DFT results

Al6CuLa in No. 123 by PET-OMAD-S (machine-learned potential) → GH 32.17 GPa, Hill-averaged Young's modulus 84.23 GPa, elastic tensor component C11 109.0 GPa, elastic tensor component C12 44.22 GPa, elastic tensor component C13 61.23 GPa, elastic tensor component C33 115.1 GPa
RbKAu2Se2 in P-3m1 by PET-OMat-S+D3(BJ) (machine-learned potential) → GH 19.85 GPa, Hill-averaged Young's modulus 50.81 GPa, elastic tensor component C11 100.3 GPa, elastic tensor component C12 55.79 GPa, elastic tensor component C13 11.65 GPa, elastic tensor component C33 41.89 GPa
Mg3TaRh4 in R-3m by PET-MAD-S 1.6 (machine-learned potential) → GH 80.49 GPa, Hill-averaged Young's modulus 203.1 GPa, elastic tensor component C11 256.2 GPa, elastic tensor component C12 91.34 GPa, elastic tensor component C13 81.90 GPa, elastic tensor component C33 253.9 GPa
CaSr2BaO4 in No. 65 by rigid-ion Morse (force field) → GH 42.06 GPa, Hill-averaged Young's modulus 107.1 GPa, maximum phonon frequency at Γ (simulation cell) 478.8 cm-1, mixing energy relative to BaSr3O4 and BaCa3O4 in the Cmmm structure -7.750 meV atom⁻¹, νH 0.274, polycrystalline longitudinal elastic wave velocity vl 5.132 km/s
ZnHgCd2S4 in No. 160 by PET-OMat-S (machine-learned potential) → GH 19.07 GPa, Hill-averaged Young's modulus 51.22 GPa, elastic tensor component C11 82.49 GPa, elastic tensor component C12 39.90 GPa, elastic tensor component C13 36.78 GPa, elastic tensor component C33 97.45 GPa
CuAl2S3Br in Cm by PET-MAD-S 1.6 (machine-learned potential) → GH 25.33 GPa, Hill-averaged Young's modulus 64.37 GPa, maximum phonon frequency at Γ (simulation cell) 454.8 cm-1, νH 0.271, polycrystalline longitudinal elastic wave velocity vl 4.976 km/s, transverse wave speed cT in a polycrystalline solid 2.790 km/s
Al4Ga3InAs8 in No. 160 by PET-OMat-S (machine-learned potential) → GH 36.68 GPa, Hill-averaged Young's modulus 91.71 GPa, elastic tensor component C11 115.8 GPa, elastic tensor component C12 36.84 GPa, elastic tensor component C13 29.92 GPa, elastic tensor component C33 125.7 GPa
ZnCoRuHf in No. 216 by MACE-MPA-0 (machine-learned potential) → GH 69.21 GPa, Hill-averaged Young's modulus 183.9 GPa, elastic tensor component C11 245.9 GPa, elastic tensor component C12 145.3 GPa, elastic tensor component C44 85.71 GPa, νH 0.329
CdHgZn2Te3Se in Cm by Stillinger-Weber (force field) → GH 21.00 GPa, Hill-averaged Young's modulus 55.45 GPa, maximum phonon frequency at Γ (simulation cell) 283.6 cm-1, mixing energy relative to CdHgZn2Te4 and CdHgZn2Se4 in the Cm structure 6.125 meV atom⁻¹, νH 0.320, polycrystalline longitudinal elastic wave velocity vl 3.534 km/s
Hf2B3C in No. 44 by PET-OMAD-S (machine-learned potential) → GH 200.1 GPa, Hill-averaged Young's modulus 471.6 GPa, νH 0.178, polycrystalline longitudinal elastic wave velocity vl 6.585 km/s, transverse wave speed cT in a polycrystalline solid 4.121 km/s, Debye characteristic temperature from elastic data 639.7 K
Li2PbBr4 in C2/m by PET-MAD-S 1.6 (machine-learned potential) → GH 6.96 GPa, Hill-averaged Young's modulus 18.25 GPa, νH 0.311, polycrystalline longitudinal elastic wave velocity vl 2.455 km/s, transverse wave speed cT in a polycrystalline solid 1.287 km/s, Debye characteristic temperature from elastic data 137.2 K
Cd2ZnHgSSe3 in No. 8 by PBEsol → GH 18.02 GPa, Hill-averaged Young's modulus 48.89 GPa, maximum phonon frequency at Γ (simulation cell) 292.7 cm-1, mixing energy relative to HgZn3SSe3 and HgCd3SSe3 in the Cm structure 2.540 meV atom⁻¹, νH 0.357, polycrystalline longitudinal elastic wave velocity vl 3.639 km/s
Si3Ge2Sn in No. 44 by PET-OMat-S (machine-learned potential) → GH 42.66 GPa, Hill-averaged Young's modulus 104.7 GPa, νH 0.227, Vickers hardness (empirical model) 6.441 GPa, polycrystalline longitudinal elastic wave velocity vl 5.464 km/s, transverse wave speed cT in a polycrystalline solid 3.248 km/s
Cs2AsCl5 in No. 107 by PET-MAD-S 1.6 (machine-learned potential) → GH 6.16 GPa, Hill-averaged Young's modulus 15.57 GPa, elastic tensor component C11 17.66 GPa, elastic tensor component C12 6.06 GPa, elastic tensor component C13 8.61 GPa, elastic tensor component C33 17.52 GPa
CdHfN2 in R-3m by SevenNet-l3i5 (machine-learned potential) → GH 44.81 GPa, Hill-averaged Young's modulus 124.1 GPa, elastic tensor component C11 336.4 GPa, elastic tensor component C12 134.7 GPa, elastic tensor component C13 108.8 GPa, elastic tensor component C33 257.6 GPa
MgCd3Zn3Se7 in R3m by PET-OMat-S (machine-learned potential) → GH 19.12 GPa, Hill-averaged Young's modulus 50.61 GPa, elastic tensor component C11 76.10 GPa, elastic tensor component C12 33.78 GPa, elastic tensor component C13 30.43 GPa, elastic tensor component C33 88.91 GPa
Li2ZnSi in F-43m by PBEsol → GH 55.43 GPa, Hill-averaged Young's modulus 127.8 GPa, elastic tensor component C11 104.8 GPa, elastic tensor component C12 39.51 GPa, elastic tensor component C44 78.99 GPa
AlInZn3S6 in No. 160 by PET-OMAD-S+D3(BJ) (machine-learned potential) → GH 25.82 GPa, Hill-averaged Young's modulus 68.97 GPa, elastic tensor component C11 112.0 GPa, elastic tensor component C12 53.70 GPa, elastic tensor component C13 42.02 GPa, elastic tensor component C33 129.7 GPa
Al2Co3W in No. 123 by PET-OMat-S (machine-learned potential) → GH 120.8 GPa, Hill-averaged Young's modulus 302.5 GPa, elastic tensor component C11 354.9 GPa, elastic tensor component C12 121.3 GPa, elastic tensor component C13 147.7 GPa, elastic tensor component C33 288.4 GPa
SrHg2O3 in Immm by MACE-MPA-0 (machine-learned potential) → GH 22.94 GPa, Hill-averaged Young's modulus 63.22 GPa, νH 0.378, polycrystalline longitudinal elastic wave velocity vl 3.598 km/s, transverse wave speed cT in a polycrystalline solid 1.594 km/s, Debye characteristic temperature from elastic data 210.6 K
Sr2SbI in No. 166 by PET-OMAD-S (machine-learned potential) → GH 13.54 GPa, Hill-averaged Young's modulus 33.44 GPa, elastic tensor component C11 43.51 GPa, elastic tensor component C12 12.53 GPa, elastic tensor component C13 12.81 GPa, elastic tensor component C33 29.30 GPa
Ga4ZnMgO8 in No. 160 by PET-MAD-S 1.6 (machine-learned potential) → GH 86.97 GPa, Hill-averaged Young's modulus 225.7 GPa, elastic tensor component C11 330.6 GPa, elastic tensor component C12 132.3 GPa, elastic tensor component C13 105.4 GPa, elastic tensor component C33 324.2 GPa
AuPt7 in No. 225 by N12 → GH 58.49 GPa, Hill-averaged Young's modulus 162.7 GPa, elastic tensor component C11 296.8 GPa, elastic tensor component C12 223.7 GPa, elastic tensor component C44 80.10 GPa, νH 0.391
PdTiGe in No. 194 by PBEsol → GH 55.52 GPa, Hill-averaged Young's modulus 149.7 GPa, elastic tensor component C11 288.2 GPa, elastic tensor component C12 150.2 GPa, elastic tensor component C13 107.4 GPa, elastic tensor component C33 207.8 GPa
scheelite-type BaWO4 in I41/a by PET-OMAD-S (machine-learned potential) → GH 24.51 GPa, Hill-averaged Young's modulus 64.74 GPa, elastic tensor component C11 93.76 GPa, elastic tensor component C12 56.44 GPa, elastic tensor component C13 41.36 GPa, elastic tensor component C33 80.93 GPa
ordered RuAl1.75In1.25 in No. 8 by PBEsol → GH 62.68 GPa, Hill-averaged Young's modulus 157.2 GPa, maximum phonon frequency at Γ (simulation cell) 387.7 cm-1, mixing energy relative to RuIn3 and RuAl3 in the P42/mnm structure 36.32 meV atom⁻¹, νH 0.254, polycrystalline longitudinal elastic wave velocity vl 5.442 km/s
InZn2Hf3 in No. 123 by PET-OMat-S (machine-learned potential) → GH 42.09 GPa, Hill-averaged Young's modulus 111.0 GPa, elastic tensor component C11 139.4 GPa, elastic tensor component C12 87.28 GPa, elastic tensor component C13 83.72 GPa, elastic tensor component C33 132.9 GPa
Hf2PdAu in Fm-3m by PET-OMat-S (machine-learned potential) → GH 18.89 GPa, Hill-averaged Young's modulus 54.34 GPa, elastic tensor component C11 156.2 GPa, elastic tensor component C12 141.4 GPa, elastic tensor component C44 34.66 GPa, νH 0.438
Ga3ZnZr3Ge2 in No. 189 by MACE-MPA-0 (machine-learned potential) → GH 30.42 GPa, Hill-averaged Young's modulus 83.48 GPa, elastic tensor component C11 126.3 GPa, elastic tensor component C12 105.9 GPa, elastic tensor component C13 79.67 GPa, elastic tensor component C33 205.3 GPa
NbAlSrBaO6 in No. 216 by PBEsol → GH 109.2 GPa, Hill-averaged Young's modulus 271.8 GPa, maximum phonon frequency at Γ (simulation cell) 796.2 cm-1, νH 0.244, polycrystalline longitudinal elastic wave velocity vl 7.309 km/s, transverse wave speed cT in a polycrystalline solid 4.252 km/s
HgSnBi2 in I-42d by PET-OMat-S (machine-learned potential) → GH 10.37 GPa, Hill-averaged Young's modulus 27.97 GPa, elastic tensor component C11 37.72 GPa, elastic tensor component C12 29.08 GPa, elastic tensor component C13 24.61 GPa, elastic tensor component C33 45.24 GPa
AlIn2Sc4N7 in No. 160 by PET-MAD-S 1.6+D3(BJ) (machine-learned potential) → GH 140.0 GPa, Hill-averaged Young's modulus 344.5 GPa, elastic tensor component C11 418.2 GPa, elastic tensor component C12 127.4 GPa, elastic tensor component C13 98.08 GPa, elastic tensor component C33 435.0 GPa